Computed values

| Crystal | Space group | Case | Theory | Remark | Surface energy per unit area [J/m^2] |
|---|---|---|---|---|---|
| Sn₂Rh₂Ti | Pmmn | (101) surface | DFT-r2SCAN | - | 1.30 |
| GaCu₂BSe₄ | I-4 | (110) surface | r2SCAN+rVV10 | - | 0.53 |
| Cu₂Ti | Cmcm | (110) surface | DFT-r2SCAN | - | 2.12 |
| ZrZn3 | Pm-3m | (311) surface | DFT-r2SCAN | perhaps lowered by a distortion | 1.58 |
| Ga₃Zr₁₀Sb₃ | P-62m | (0001) surface | DFT-r2SCAN | - | 1.51 |
| SnSe₃ | Cmcm | (010) surface | r2SCAN+rVV10 | perhaps lowered by a distortion | 0.15 |
| ordered CuIn₀.₅Al₀.₅Se₁.₅S₀.₅ | P1 | (100) surface | DFT-r2SCAN | - | 0.44 |
| calcium pyroantimonate (Ca₂Sb₂O₇) | Fd-3m | (111) surface | r2SCAN+rVV10 | may be polar | 1.88 |
| L21 Co₂ScGe | - | (331) surface | DFT-r2SCAN | - | 1.86 |
| RuScSi | P-62m | (10-10) surface | DFT-r2SCAN | - | 2.32 |
| In₂Zr₅C₃ | R-3m | (01-18) surface | DFT-r2SCAN | - | 1.94 |
| Ni₉Mg₂La | R-3m | (02-21) surface | DFT-r2SCAN | - | 1.77 |
| Sc2Ti2N3 | C2/m | (201) surface | DFT-r2SCAN | - | 2.04 |
| PbCuY | P6₃mc | (0001) surface | DFT-r2SCAN | - | 1.36 |
| In₂K₃Te₄ | Pnnm | (121) surface | DFT-r2SCAN | - | 0.18 |
| Cu₇Nb₆ | R-3m | (10-11) surface | DFT-r2SCAN | - | 2.25 |